First-principles data

Task: estimate the TASK result for an O vacancy with added 2 H near the interface of Al2O3 on Ge(001) (0.4 Å into the amorphous Al2O3 from interface 1, the upper (001) face of Ge against Al2O3) (remark: one site in one model; one charge is only metastable; the passivant doesn't stay bonded at the defect; the same calculation in HSE06 missed its lab check).
Answer: 0/-1 CTL with respect to the VBM of Ge 2.00 eV and 0/-2 CTL with respect to the VBM of Ge 1.46 eV

Q: What does TASK give for a Ge dangling bond back-bonded to three Ge atoms near the GeO2/Ge(110) interface (0.7 Å into the Ge from interface 2) (remark: one site in one model; one charge is only metastable; the same calculation in HSE06 failed its lab check on Si and SiC)?
A: The +1/0 CTL with respect to the VBM of Ge is -0.46 eV.

Q: What does HISS give for a Ge dangling bond (backed by three Ge) with added Cl near the interface of HfO2 on Ge(001) (0.4 Å into the Ge from interface 1, the upper (001) face of Ge against HfO2) (remark: one site in one model; one charge is only metastable; a lower structure may be missing; the passivant also bonds to other atoms; the same calculation in HSE06 missed its lab check)?
A: The +2/0 CTL with respect to the VBM of Ge is -0.33 eV.